According to rev-vdW-DF2//r2SCAN+rVV10, the reaction MoO2Cl2 → MoO2Cl* + Cl* at a full inhibitor layer of butanethiol (bound by BuSH + OH* → C4H9S* + H2O; 3.3 per nm²) on amorphous HfO<sub>2</sub> surface with an OH density of 6.7 nm⁻² (surface cell area 1.19 nm²) (remark: not checked against measurements; one patch of a glass that a learned potential made) has an energy of the adsorbed products relative to the separated reactants of -0.49 eV. According to r2SCAN+rVV10//rev-vdW-DF2, the transfer of one hydrogen atom from NH<sub>3</sub>* to the surface, leaving NH<sub>2</sub>*, on Rh(111) initially covered with 1.3 Cp rings/nm² (supercell area of 1.57 nm²) (remark: not checked against measurements; the slab's lower magnetic state isn't used) has a reaction energy for separately adsorbed reactants and products of -0.03 eV. At the ωB97X-D3(BJ) level, gaseous SnF3I (name: trifluoroiodotin) shows a vibrational zero-point energy of 0.185 eV, an ω<sub>min</sub> (harmonic) of 102 cm⁻¹ and a highest vibrational frequency in the harmonic approximation of 669 cm⁻¹. According to PBEsol ΔSCF on r2SCAN+rVV10 geometries, a surface O atom (bonded to O and Si; 0.7 Å below the adsorbate-free surface's top heavy atom; one of 2 alike) beside reacted F2 (split into 2 × F (on Si)) on dehydrated amorphous SiO<sub>2</sub> surface exposing strained silicon atoms and bearing 1.4 free OH groups per square nanometer (adsorbate coverage of 0.69 per nm²) (remark: its lab check passed, but had no case like this; one small patch, and a learned potential made the glass; the surface is metastable, as it has a lower form; other products may be lower; less sure, as electrons probably drifted into a level that the hole pulls down) has an E<sub>B</sub>(O 1s) (adsorbate-free surface E<sub>vac</sub> = 0, calibrated to one experimental line) of 539.40 eV and an O 1s binding energy shift relative to the substrate peak of 1.23 eV.